Simulation summary

With r²SCAN, we obtain for Al7Cu [C2/m] (-2.4% (001) biaxial strain) a lattice constant a of 9.419 Å, a lattice constant b of 5.453 Å, a lattice constant c of 4.900 Å, a density of 3.525 g/cm³, a mean distance to the nearest neighbour of 2.714 Å and a shortest distance from Al to its first shell of neighbours of 2.706 Å.
With PBE, we obtain for RuSr2O2S2 [Imm2] (+0.5% axial strain in the [001] direction) a lattice constant a of 3.870 Å, a lattice constant b of 4.611 Å, a lattice constant c of 14.59 Å, a density of 4.752 g/cm³, a mean distance to the nearest neighbour of 2.321 Å and a shortest distance from O to its first shell of neighbours of 1.935 Å.
With PBEsol, we obtain for SnGe3Si2N8 [Imm2] a lattice constant a of 5.796 Å, a lattice constant b of 5.838 Å, a lattice constant c of 8.235 Å, a density of 6.017 g/cm³, a mean distance to the nearest neighbour of 1.917 Å and a shortest distance from Si to its first shell of neighbours of 1.873 Å.
Calculations on CoFe7 [P2/m] (+1.6% (100) biaxial strain) with PBE yield a lattice constant a of 2.437 Å, a lattice constant b of 4.077 Å, a lattice constant c of 9.476 Å, a density of 7.970 g/cm³, a mean distance to the nearest neighbour of 2.437 Å and a shortest distance from Co to its first shell of neighbours of 2.437 Å.